Crystal & Space group & Functional & E_ads(H2O, molecular) (MLIP energies and geometries) [eV] \\
\hline
C3 Cr2 Nb2 (0001) surface & R-3m & PET-MAD & -0.70 \\